{"formula": "GaFeNiO4", "sg": "P4_122", "xc": "r2SCAN meta-GGA", "total magnetic moment per atom [μB/atom]": 0.00}
{"formula": "V3In12PtO28", "sg": "P1", "xc": "r2SCAN meta-GGA", "modulus of rigidity [GPa]": 67, "E [GPa]": 175}
{"formula": "YCaIO6", "sg": "P-31c", "xc": "r2SCAN meta-GGA", "mass per unit volume [g/cc]": 4.63, "energy above the convex hull of competing phases [meV per atom]": 41, "cohesive energy [eV/atom]": 4.79}
{"formula": "ilmenite-type calcium metastannate", "xc": "r2SCAN meta-GGA", "mass per unit volume [g/cc]": 5.14, "energy above the convex hull of competing phases [meV per atom]": 13, "cohesive energy [eV/atom]": 5.26, "measured": "CaSnO3 (perovskite type, Pnma): density = 5.572 g/cm³ (X-ray cell volume)"}
{"formula": "SnAg2Te2S", "sg": "Cmc2_1", "case": "Ni_{i}", "xc": "r2SCAN+rVV10, against HSE06's band edges", "depth of the donor charge transition level from the CBM [eV]": 0.19, "deepest defect level measured from the nearest band edge [eV]": 0.19}
{"formula": "ZrPbTl2Se4", "sg": "C2/c", "xc": "the study of doping limits (r2SCAN, against HSE06's band edges)", "CBM energy minus n-type Fermi-level pinning energy [eV]": 0.23, "p-type dopability limit above the valence band edge [eV]": -0.46}
{"formula": "CdHg2S3", "sg": "Cc", "xc": "r2SCAN with spin-orbit coupling", "valence-band-edge valley splitting calculated with r²SCAN [meV]": 0.000}
{"formula": "Ta3Al2N", "sg": "P4132", "case": "interstitial F", "xc": "r2SCAN meta-GGA", "E_bind (single F interstitial) [eV]": 0.85, "ΔV_rel(F_i) [Å^3]": 9.2, "F-induced change in net cell magnetic moment (one atom added) [μ_B]": 0.00}